Formula & Symmetry & Case & Functional & Remark & Result \\
\hline
(101)-oriented alpha-cristobalite SiO₂ with a silanol number of 4.9 OH/nm2 (all single silanols) & - & reaction B-O-H* + Sn(NMe2)4 → B-O-Sn(NMe2)3* + HNMe2 (next cycle's ligand exchange; following O-H* + BCl3 → O-BCl2* + HCl and then O-BCl2* + H2O → O-BCl(OH)* + HCl and then O-BCl(OH)* + H2O → O-B(OH)2* + HCl; the grafted B is bonded to one O of the surface), periodic cell with a 1.63 nm² cross section & r2SCAN+rVV10 & - & ZPE correction to the activation energy relative to the adsorbed state -0.09 eV; ZPE correction to the TS energy (relative to separated reactants) -0.07 eV; ΔZPE of adsorption prior to reaction 0.01 eV; ZPE contribution to ΔE_rxn (separated products relative to separated reactants) -0.03 eV \\
the reaction Rh(cod)* → Rh* + cod* on Rh(100) & - & cod: 1,5-cyclooctadiene & rev-vdW-DF2 & this method missed its lab check; the path may rise further; only an estimate, as no saddle converged & energy barrier for the surface reaction from the adsorbed initial state 1.54 eV \\
amorphous InGaZnO₄ surface carrying 6.9 × 10¹⁴ OH/cm² & - & band of the C-C stretch of CH3 bonded to C (mixed with the rock of CH3 bonded to C; the lower in wavenumber of 2 such; 2 modes per cell) at the reacting site after the step O-H* + Si(OEt)4 → O-Si(OEt)3* + EtOH, lateral cell size 1.2 nm² & r2SCAN+rVV10 & not checked against measurements; one small patch, and a learned potential made the glass; the product may have lower forms & IR band intensity per simulation cell (electric field along the surface normal) 1.5 km/mol \\
aqueous [Ba(C5H7O2)(H2O)7]⁺ & - & capped square antiprismatic, singlet, ligand bound by 2 carbonyl O; ligand, in any protonation state: acetylacetonate & B3LYP-D4/C-PCM with 12 explicit outer waters & - & average barium–carbonyl O bond length 2.771 Å; mean Ba–O(water) bond distance 2.917 Å; number of hydrogen bonds accepted from the solute by outer-shell water molecules 11; number of H-bonds accepted from outer-shell waters 9 \\
reaction Hf(CH3)2Cp2* → Hf(CH3)Cp2* + CH3* on Si-terminated HfSi(210) (axes b < c < a) & - & - & optB88-vdW//rev-vdW-DF2 & this method puts whole depositions too far uphill & surface reaction energy ΔE, each adsorbate in its own cell -0.12 eV \\
amorphous In-Zn-O with In:Zn = 1:1 & - & O atom (neighbours In at 2.03 Å (which has 5 O), In at 2.07 Å (6 O), In at 2.14 Å (6 O); 3.11 Å from the defect) at an O vacancy with one H 4.2 Å away (charge +1; as H on metal; the missing O was bonded to 3 In and 1 Zn; the metals nearest to the vacant site are In at 2.0 Å, In at 2.3 Å, In at 2.5 Å, Zn at 2.6 Å and Zn at 2.6 Å) & HSE06 ΔSCF on r2SCAN geometries & not checked against measurements; a learned potential made the glass; without the cell's charged background, about 0.2 eV higher per unit of positive charge & core-electron binding energy shift ΔCEBE of O 1s from the O mean in the defect-free film -0.28 eV \\
OsAl & #221 & unsupported 0.64-nm-thick nanosheet with (110) faces, made, 3-atomic-layer-thick film & r2SCAN & this method missed its lab check on elements' work functions & Φ 4.85 eV \\
4H-SiC & - & B replacing Si neighboring Mg replacing Si (B_Si–Mg_Si), 4H polytype, charge 0, spin 3/2, on the quasi-cubic site of Si and the quasi-cubic site of Si, about C1 symmetry, nucleus: B with 4 C at 1.67 to 1.77 Å, part of the defect, 1.67 Å from the atom with the most spin & HSE06 & the ground state is unsure; in a test radical the isotropic part was over 25% off the all-electron value & ¹¹B Fermi contact term A_iso -7.32 MHz; b(¹¹B) (A∥ = a + 2b) 0.68 MHz \\